First-principles data

When a lone aluminum adatom at an A step on Al(111) whose edge has zinc in every second site is calculated with transition-state theory on PBEsol with r²SCAN+rVV10's prefactor (remark: the same calculation in r2SCAN+rVV10 missed its lab check on barriers; the adatom is metastable, as it's lower once it enters or rearranges the surface; the added element's arrangement is assumed; only a scale, as the barrier is under 3 kT), the per-path rate constant for adatom hopping on the terrace at 25 °C is 9.3e+11 s⁻¹, the per-path rate constant for adatom hopping on the terrace at 100 °C is 1.2e+12 s⁻¹, the per-path rate constant for adatom hopping on the terrace at 250 °C is 1.5e+12 s⁻¹ and the per-path rate constant for adatom hopping on the terrace at 400 °C is 1.7e+12 s⁻¹.
When an adsorbed Al monomer at a type-B step (triangular microfacet) on Pd(111) is calculated with transition-state theory on PBEsol (remark: the same calculation in r2SCAN+rVV10 missed its lab check on barriers; the adatom is metastable, as it's lower once it enters or rearranges the surface; the program warned about an electronic state), the per-path rate constant for adatom hopping on the terrace at 25 °C is 8.2e+09 s⁻¹, the per-path rate constant for adatom hopping on the terrace at 100 °C is 2.8e+10 s⁻¹ and the per-path rate constant for adatom hopping on the terrace at 250 °C is 1.2e+11 s⁻¹.
When an adsorbed Ag monomer at a type-B step (triangular microfacet) on Ir(111) is calculated with transition-state theory on RPBE with r²SCAN+rVV10's prefactor (remark: the same calculation in r2SCAN+rVV10 missed its lab check on barriers), the per-path rate constant for adatom hopping on the terrace at 25 °C is 4.5e+10 s⁻¹.
When a Rh monomer at a close-packed step on V(110) is calculated with transition-state theory on RPBE with PBEsol's prefactor (remark: the same calculation in r2SCAN+rVV10 missed its lab check on barriers; the adatom is metastable, as it's lower once it enters or rearranges the surface; the program warned about an electronic state), the per-path rate constant for adatom hopping on the terrace at 25 °C is 2.5e+06 s⁻¹, the per-path rate constant for adatom hopping on the terrace at 100 °C is 3.8e+07 s⁻¹, the per-path rate constant for adatom hopping on the terrace at 250 °C is 8.1e+08 s⁻¹ and the per-path rate constant for adatom hopping on the terrace at 400 °C is 4.5e+09 s⁻¹.
When an adsorbed Sb monomer at a type-B step (triangular microfacet) on Cu(111) is calculated with transition-state theory on PBEsol with r²SCAN+rVV10's prefactor (remark: the same calculation in r2SCAN+rVV10 missed its lab check on barriers; only a scale, as the barrier is under 3 kT), the per-path rate constant for adatom hopping on the terrace at 25 °C is 4e+11 s⁻¹, the per-path rate constant for adatom hopping on the terrace at 100 °C is 5.3e+11 s⁻¹, the per-path rate constant for adatom hopping on the terrace at 250 °C is 7.3e+11 s⁻¹ and the per-path rate constant for adatom hopping on the terrace at 400 °C is 8.7e+11 s⁻¹.
When a single Sb adatom at a close-packed step of Ni(100) is calculated with transition-state theory on r²SCAN+rVV10 with RPBE's prefactor (remark: this method missed its lab check on barriers), the per-path rate constant for adatom hopping on the terrace at 25 °C is 0.046 s⁻¹, the per-path rate constant for adatom hopping on the terrace at 100 °C is 26 s⁻¹, the per-path rate constant for adatom hopping on the terrace at 250 °C is 37000 s⁻¹ and the per-path rate constant for adatom hopping on the terrace at 400 °C is 2e+06 s⁻¹.
When a Bi monomer at a close-packed step on Ag(100) is calculated with transition-state theory on r²SCAN+rVV10 (remark: this method missed its lab check on barriers), the per-path rate constant for adatom hopping on the terrace at 25 °C is 5.7 s⁻¹, the per-path rate constant for adatom hopping on the terrace at 100 °C is 1100 s⁻¹, the per-path rate constant for adatom hopping on the terrace at 250 °C is 480000 s⁻¹ and the per-path rate constant for adatom hopping on the terrace at 400 °C is 1.4e+07 s⁻¹.
When a single Bi adatom at an A step (with a square microfacet) of Au(111) is calculated with transition-state theory on RPBE with r²SCAN+rVV10's prefactor (remark: the same calculation in r2SCAN+rVV10 missed its lab check on barriers; only a scale, as the barrier is under 3 kT), the per-path rate constant for adatom hopping on the terrace at 250 °C is 1.2e+11 s⁻¹ and the per-path rate constant for adatom hopping on the terrace at 400 °C is 2.2e+11 s⁻¹.
We ran transition-state theory on r²SCAN+rVV10 with PBEsol's prefactor on a Cu monomer at a close-packed step on Nb(110) (remark: this method missed its lab check on barriers; the program warned about an electronic state; the slab's magnetism may be an artefact) and found that its per-path rate constant for adatom hopping on the terrace at 25 °C is 1.8e+07 s⁻¹, its per-path rate constant for adatom hopping on the terrace at 100 °C is 1.7e+08 s⁻¹, its per-path rate constant for adatom hopping on the terrace at 250 °C is 2.2e+09 s⁻¹ and its per-path rate constant for adatom hopping on the terrace at 400 °C is 9.1e+09 s⁻¹.
When an adsorbed Ag monomer at a type-B step (triangular microfacet) on Os(0001) is calculated with transition-state theory on r²SCAN+rVV10 (remark: this method missed its lab check on barriers; only a scale, as the barrier is under 3 kT), the per-path rate constant for adatom hopping on the terrace at 100 °C is 6.7e+10 s⁻¹, the per-path rate constant for adatom hopping on the terrace at 250 °C is 1.5e+11 s⁻¹ and the per-path rate constant for adatom hopping on the terrace at 400 °C is 2.4e+11 s⁻¹.
We ran transition-state theory on RPBE with r²SCAN+rVV10's prefactor on a single Cu adatom at an A step (with a square microfacet) of Re(0001) (remark: the same calculation in r2SCAN+rVV10 missed its lab check on barriers) and found that its per-path rate constant for adatom hopping on the terrace at 25 °C is 6.7e+09 s⁻¹, its per-path rate constant for adatom hopping on the terrace at 100 °C is 2.2e+10 s⁻¹ and its per-path rate constant for adatom hopping on the terrace at 250 °C is 8.2e+10 s⁻¹.
When an adsorbed Ta monomer at a type-B step (triangular microfacet) on Co(0001) is calculated with transition-state theory on r²SCAN+rVV10 with RPBE's prefactor (remark: this method missed its lab check on barriers), the per-path rate constant for adatom hopping on the terrace at 25 °C is 2.1e+08 s⁻¹, the per-path rate constant for adatom hopping on the terrace at 100 °C is 1.3e+09 s⁻¹, the per-path rate constant for adatom hopping on the terrace at 250 °C is 1.1e+10 s⁻¹ and the per-path rate constant for adatom hopping on the terrace at 400 °C is 3.4e+10 s⁻¹.
When an adsorbed Pt monomer at a type-B step (triangular microfacet) on Ru(0001) is calculated with transition-state theory on RPBE with PBEsol's prefactor (remark: the same calculation in r2SCAN+rVV10 missed its lab check on barriers), the per-path rate constant for adatom hopping on the terrace at 25 °C is 2.3e+07 s⁻¹, the per-path rate constant for adatom hopping on the terrace at 100 °C is 2.2e+08 s⁻¹, the per-path rate constant for adatom hopping on the terrace at 250 °C is 3e+09 s⁻¹ and the per-path rate constant for adatom hopping on the terrace at 400 °C is 1.3e+10 s⁻¹.
When an adsorbed Au monomer at a type-B step (triangular microfacet) on Rh(111) is calculated with transition-state theory on PBEsol (remark: the same calculation in r2SCAN+rVV10 missed its lab check on barriers), the per-path rate constant for adatom hopping on the terrace at 25 °C is 4.2e+09 s⁻¹, the per-path rate constant for adatom hopping on the terrace at 100 °C is 1.3e+10 s⁻¹ and the per-path rate constant for adatom hopping on the terrace at 250 °C is 4.7e+10 s⁻¹.
When an adsorbed In monomer at a type-B step (triangular microfacet) on Hf(0001) is calculated with transition-state theory on PBEsol (remark: the same calculation in r2SCAN+rVV10 missed its lab check on barriers), the per-path rate constant for adatom hopping on the terrace at 25 °C is 9.4e+08 s⁻¹, the per-path rate constant for adatom hopping on the terrace at 100 °C is 4.6e+09 s⁻¹, the per-path rate constant for adatom hopping on the terrace at 250 °C is 2.8e+10 s⁻¹ and the per-path rate constant for adatom hopping on the terrace at 400 °C is 7.5e+10 s⁻¹.